First-principles data

Task: estimate the mBEEF result for Z-phase NbCrN (110) (4.2 Å slab) (remark: doubtful: it includes the strain energy of another functional's geometry).
Answer: surface energy 1.97 J/m²

Q: What does r2SCAN meta-GGA give for Sc4PtCu2Al (11-20) in No. 166 (9.2 Å slab)?
A: The surface energy is 1.35 J/m².